Simulation summary

Formula, Symmetry, lab value, Functional, Remark, Result
orthorhombic B₄MgW, Immm, -, "r2SCAN, from the optical spectrum", -, free-carrier plasma frequency ωp 4.51 eV
TlThI, P4/nmm, -, r2SCAN+rVV10, -, average volume per atom 30.7 A^3/atom
monoclinic NbO₄Sb, Cc, NbO4Sb (Pna21): band gap = 3.1 eV (powder), DFT (r2SCAN), -, computed bandgap 2.97 eV
ZrNb7, P4/mmm, -, DFT (r2SCAN), -, average volume per atom 18.6 A^3/atom
orthorhombic Ba₂P₂Zn, Ibam, -, DFT (r2SCAN), -, density ρ 4.65 g/cc; energy above the convex hull of competing phases -53 meV atom⁻¹; cohesive energy per atom 3.57 eV atom⁻¹
o'-P2O5, Pnma, -, DFT (r2SCAN), without LO-TO splitting, top zone-centre optical mode 1402 cm-1
tetragonal BaGeMg₂Si, I4mm, -, DFT (r2SCAN), -, magnetic moment per atom 0.00 μB per atom
orthorhombic B₄MoTi, Immm, -, DFT (r2SCAN), -, magnetic moment per atom 0.00 μB per atom
cubic AlBaH₆Na, F4̄3m, -, G0W0@r2SCAN, -, smallest vertical quasi-particle gap at the G₀W₀ level with an r²SCAN reference 5.20 eV; energy of the minimum direct gap above Eg in r²SCAN-based G₀W₀ 0.13 eV
hexagonal CsNbS₃, P6₃mc, -, r2SCAN+rVV10, -, magnetic moment per atom 0.00 μB per atom
monoclinic AlO₃Rh, C2/m, -, DFT (r2SCAN), -, average volume per atom 10.6 A^3/atom
orthorhombic barium tantalum oxynitride, Pmc2₁, -, r2SCAN+rVV10, -, ΔHf -2.73 eV atom⁻¹
RbKSe3, Cmc21, -, r2SCAN+rVV10, -, ΔHf -0.96 eV atom⁻¹
tetragonal thallium antimony sulfide, P4₁22, -, DFT (r2SCAN), -, average electron effective mass 0.31 mₑ
triclinic K₂O₅P₂, P1̄, -, DFT (r2SCAN), -, average volume per atom 17.0 A^3/atom
hexagonal SnSrTl, P6₃mc, -, "phonons alone in r2SCAN, at 300 K", -, electronic mean free path ℓ at T = 300 K calculated with r²SCAN 5.2 nm
monoclinic sodium stannite, C2/c, -, r2SCAN+rVV10, -, average volume per atom 16.1 A^3/atom
trigonal CuF₆LiTm, P312, -, DFT (r2SCAN), 4f levels left out, computed bandgap 1.08 eV
tetragonal Ta₂Ti, I4/mmm, -, BEEF-vdW, -, ΔHf 0.07 eV atom⁻¹
Te7O12F4, C2/c, -, hybrid DFT (HSE06), -, computed bandgap 4.35 eV
orthorhombic CdCs₂Sn₄, Imm2, -, hybrid DFT (HSE06), -, computed bandgap 1.26 eV
cubic F₆Li₂Th, Fm3̄m, -, hybrid DFT (HSE06), -, magnetic moment per atom 0.00 μB per atom
rhombohedral lithium bifluoride, R3̄m, -, hybrid DFT (HSE06), -, computed minimum direct band gap 10.44 eV
K4Li3Be3(BF4)F12, P-43n, -, DFT-PBEsol, -, density ρ 2.12 g/cc
cubic Br₃GaLa₃, Pm3̄m, -, PBEsol with the coupling to phonons, -, Sommerfeld constant γ 4.41 mJ/(mol K²)
cubic Cs₂H₆NaY, Fm3̄m, -, r2SCAN+rVV10, -, ΔHf -0.41 eV atom⁻¹
thortveitite-type zinc pyrophosphate, -, -, "a calculation of effective masses (r2SCAN on HSE06's structure, without spin-orbit coupling)", -, lowest hole effective mass in any crystal direction 0.97 mₑ; mh* along the heaviest direction 5.73 mₑ; energy separation between the highest and second-highest valence bands at the VBM k-point 0.56 eV; minimum energy separation to the next conduction band for states near the CBM 3.10 eV; minimum VB1–VB2 splitting over states near the VBM 0.41 eV
monoclinic SSeSn, P2/m, -, r2SCAN+rVV10, -, average volume per atom 24.8 A^3/atom
cubic Ca₃LiN, Pm3̄m, -, DFT (r2SCAN), -, "r2SCAN square-wire resistivity ρ (w = 8 nm, T = 300 K) 28.6 μΩ cm"
rhombohedral NaO₂Tl, R3̄m, -, DFT (r2SCAN), -, ΔHf -1.21 eV atom⁻¹
orthorhombic potassium plumbate, Cmc2₁, -, DFT (r2SCAN), -, magnetic moment per atom 0.00 μB per atom
monoclinic Cl₂HfI₂, P2/c, -, HSE06+D3, -, ΔHf -1.51 eV atom⁻¹